compound  case  method  remark  result
pristine ruthenium (0001) substrate  surface Ru atom (bonded to 9 Ru, and to F of the adsorbate; level with the adsorbate-free surface's top heavy atom; one of 4 alike) beside intact adsorbed MoF6, θ = 0.99 nm⁻²  r2SCAN ΔSCF on r2SCAN+rVV10 geometries  its lab check passed, but had no case like this; at best metastable, as a reacted form is lower  Fermi-referenced Ru 3d5/2 XPS binding energy calibrated to a single measured peak 279.77 eV; ruthenium 3d5/2 core-electron binding energy shift (ΔCEBE) from the same level in the substrate -0.22 eV; initial-state contribution to the Ru 3d5/2 core-level shift relative to the substrate peak -0.14 eV; Ru 3d5/2 final-state shift vs. the substrate line -0.08 eV
clean RuAl(110) slab  Ru atom (in C14H17Ru; bonded to 8 C, and to 2 Al and Ru of the surface) of reacted Ru(EtCp)2 (split into C14H17Ru (on Al and Ru) and H (on Ru)), θ = 1.00 nm⁻²  r2SCAN ΔSCF on r2SCAN+rVV10 geometries  its lab check passed, but had no case like this; its calibration, in a metal, may not carry over; other products may be lower; less sure for a transition metal in a compound  Fermi-referenced Ru 3d5/2 XPS binding energy calibrated to a single measured peak 280.02 eV